Relaxed structures from a DFT study of the step NMe2* → NMe* + CH3* (earlier: NMe2 is adsorbed alone) on bare Ru(0001)

They can include metastable forms, forms that only their symmetry keeps from distorting, and reference structures, such as a clean host or a free molecule. Many lattices were held, and may come from another functional. Learned potentials proposed many of the starting structures, and made any amorphous part.

A slab (2 C, 6 H, 1 N and 64 Ru atoms), relaxed in r2SCAN+rVV10 with the first 32 atoms held:
73
Lattice="10.788 0 0 -5.394 9.3427 0 0 0 19" pbc="T T F"
Ru 0 1.557 4.75
Ru 2.697 1.557 4.75
Ru 5.394 1.557 4.75
Ru 8.091 1.557 4.75
Ru -1.348 3.893 4.75
Ru 1.348 3.893 4.75
Ru 4.045 3.893 4.75
Ru 6.743 3.893 4.75
Ru -2.697 6.228 4.75
Ru 0 6.228 4.75
Ru 2.697 6.228 4.75
Ru 5.394 6.228 4.75
Ru -4.045 8.564 4.75
Ru -1.348 8.564 4.75
Ru 1.348 8.564 4.75
Ru 4.045 8.564 4.75
Ru 1.348 0.779 6.876
Ru 4.045 0.779 6.876
Ru 6.743 0.779 6.876
Ru 9.44 0.779 6.876
Ru 0 3.114 6.876
Ru 2.697 3.114 6.876
Ru 5.394 3.114 6.876
Ru 8.091 3.114 6.876
Ru -1.348 5.45 6.876
Ru 1.348 5.45 6.876
Ru 4.045 5.45 6.876
Ru 6.743 5.45 6.876
Ru -2.697 7.786 6.876
Ru 0 7.786 6.876
Ru 2.697 7.786 6.876
Ru 5.394 7.786 6.876
Ru 8.097 1.546 8.999
Ru 0.006 1.557 9.009
Ru 2.697 1.564 9.016
Ru 5.405 1.552 9.004
Ru -1.332 3.881 9.007
Ru 1.359 3.893 8.966
Ru 4.045 3.877 9.007
Ru 6.75 3.892 8.996
Ru -2.707 6.232 8.997
Ru 0.023 6.222 9.004
Ru 2.689 6.22 9.006
Ru 5.419 6.227 8.995
Ru -4.03 8.554 8.99
Ru -1.339 8.55 9.003
Ru 1.346 8.564 8.992
Ru 4.053 8.56 8.999
Ru 1.352 0.725 11.043
Ru 6.741 0.783 11.046
Ru 9.454 0.824 11.049
Ru 5.379 3.1 11.049
Ru 8.117 3.114 11.05
Ru 6.776 5.412 11.046
Ru -1.388 5.474 11.04
Ru -2.67 7.79 11.046
Ru 0.01 7.754 11.05
Ru 4.034 0.795 11.052
Ru -0.073 3.059 11.127
Ru 2.773 3.064 11.126
Ru 1.325 5.505 11.122
Ru 4.094 5.487 11.06
Ru 2.71 7.754 11.081
Ru 5.378 7.781 11.075
N 1.344 3.872 12.294
C 4.066 7.018 12.777
H 4.086 5.98 13.189
H 3.162 7.511 13.208
H 4.945 7.541 13.221
C 1.334 3.868 13.75
H 1.361 2.838 14.123
H 0.429 4.36 14.12
H 2.212 4.402 14.133

A slab (2 C, 6 H, 1 N and 64 Ru atoms), relaxed in rev-vdW-DF2 with the first 32 atoms held:
73
Lattice="10.788 0 0 -5.394 9.3427 0 0 0 19" pbc="T T F"
Ru 0 1.557 4.75
Ru 2.697 1.557 4.75
Ru 5.394 1.557 4.75
Ru 8.091 1.557 4.75
Ru -1.348 3.893 4.75
Ru 1.348 3.893 4.75
Ru 4.045 3.893 4.75
Ru 6.743 3.893 4.75
Ru -2.697 6.228 4.75
Ru 0 6.228 4.75
Ru 2.697 6.228 4.75
Ru 5.394 6.228 4.75
Ru -4.045 8.564 4.75
Ru -1.348 8.564 4.75
Ru 1.348 8.564 4.75
Ru 4.045 8.564 4.75
Ru 1.348 0.779 6.876
Ru 4.045 0.779 6.876
Ru 6.743 0.779 6.876
Ru 9.44 0.779 6.876
Ru 0 3.114 6.876
Ru 2.697 3.114 6.876
Ru 5.394 3.114 6.876
Ru 8.091 3.114 6.876
Ru -1.348 5.45 6.876
Ru 1.348 5.45 6.876
Ru 4.045 5.45 6.876
Ru 6.743 5.45 6.876
Ru -2.697 7.786 6.876
Ru 0 7.786 6.876
Ru 2.697 7.786 6.876
Ru 5.394 7.786 6.876
Ru 8.097 1.547 9.004
Ru 0.004 1.558 9.012
Ru 2.697 1.564 9.02
Ru 5.404 1.554 9.01
Ru -1.335 3.883 9.012
Ru 1.358 3.893 8.974
Ru 4.044 3.878 9.011
Ru 6.748 3.893 9.003
Ru -2.707 6.232 9.002
Ru 0.02 6.224 9.009
Ru 2.687 6.221 9.012
Ru 5.416 6.226 9.001
Ru -4.032 8.556 8.996
Ru -1.341 8.552 9.01
Ru 1.345 8.565 8.997
Ru 4.051 8.562 9.006
Ru 1.351 0.729 11.059
Ru 4.037 0.793 11.068
Ru 6.741 0.784 11.062
Ru 9.453 0.823 11.065
Ru -0.063 3.068 11.142
Ru 2.763 3.072 11.139
Ru 5.379 3.104 11.065
Ru 8.115 3.115 11.065
Ru 6.775 5.414 11.062
Ru -1.385 5.474 11.057
Ru 1.324 5.492 11.135
Ru 4.091 5.484 11.076
Ru -2.674 7.792 11.062
Ru 0.011 7.758 11.065
Ru 2.706 7.76 11.095
Ru 5.38 7.782 11.086
N 1.346 3.873 12.337
C 4.061 7.018 12.788
H 4.08 5.973 13.207
H 3.15 7.517 13.222
H 4.947 7.545 13.236
C 1.338 3.866 13.797
H 1.361 2.828 14.171
H 0.427 4.365 14.171
H 2.224 4.401 14.183

A slab (2 C, 6 H, 1 N and 64 Ru atoms), relaxed in PBEsol with the first 32 atoms held:
73
Lattice="10.788 0 0 -5.394 9.3427 0 0 0 19" pbc="T T F"
Ru 0 1.557 4.75
Ru 2.697 1.557 4.75
Ru 5.394 1.557 4.75
Ru 8.091 1.557 4.75
Ru -1.348 3.893 4.75
Ru 1.348 3.893 4.75
Ru 4.045 3.893 4.75
Ru 6.743 3.893 4.75
Ru -2.697 6.228 4.75
Ru 0 6.228 4.75
Ru 2.697 6.228 4.75
Ru 5.394 6.228 4.75
Ru -4.045 8.564 4.75
Ru -1.348 8.564 4.75
Ru 1.348 8.564 4.75
Ru 4.045 8.564 4.75
Ru 1.348 0.779 6.876
Ru 4.045 0.779 6.876
Ru 6.743 0.779 6.876
Ru 9.44 0.779 6.876
Ru 0 3.114 6.876
Ru 2.697 3.114 6.876
Ru 5.394 3.114 6.876
Ru 8.091 3.114 6.876
Ru -1.348 5.45 6.876
Ru 1.348 5.45 6.876
Ru 4.045 5.45 6.876
Ru 6.743 5.45 6.876
Ru -2.697 7.786 6.876
Ru 0 7.786 6.876
Ru 2.697 7.786 6.876
Ru 5.394 7.786 6.876
Ru 8.097 1.546 8.981
Ru 0.005 1.556 8.988
Ru 2.696 1.563 8.995
Ru 5.404 1.553 8.985
Ru -1.333 3.882 8.986
Ru 1.359 3.894 8.952
Ru 4.045 3.877 8.984
Ru 6.748 3.893 8.979
Ru -2.708 6.232 8.978
Ru 0.022 6.224 8.984
Ru 2.688 6.219 8.986
Ru 5.419 6.226 8.976
Ru -4.031 8.554 8.97
Ru -1.339 8.551 8.985
Ru 1.345 8.564 8.972
Ru 4.052 8.563 8.98
Ru 1.351 0.727 11.009
Ru 4.034 0.795 11.015
Ru 6.74 0.786 11.011
Ru 9.453 0.828 11.015
Ru 5.378 3.102 11.013
Ru 8.116 3.114 11.013
Ru 6.777 5.413 11.012
Ru -1.388 5.474 11.005
Ru 4.093 5.488 11.03
Ru -2.672 7.791 11.011
Ru 0.008 7.755 11.014
Ru 2.71 7.755 11.047
Ru 5.375 7.782 11.039
Ru -0.061 3.066 11.088
Ru 2.76 3.072 11.087
Ru 1.323 5.493 11.085
N 1.343 3.872 12.264
C 4.061 7.02 12.675
H 4.082 5.969 13.102
H 3.142 7.521 13.112
H 4.951 7.553 13.129
C 1.335 3.864 13.716
H 1.355 2.825 14.092
H 0.426 4.365 14.094
H 2.224 4.396 14.105
